DFT results

PBEsol run on rock-salt YSb (space group Fm-3m) finished: Voigt–Reuss–Hill shear modulus = 36.69 GPa, E_Hill = 92.72 GPa, elastic modulus C11 = 161.2 GPa, elastic modulus C12 = 17.48 GPa, elastic modulus C44 = 22.56 GPa, νH = 0.264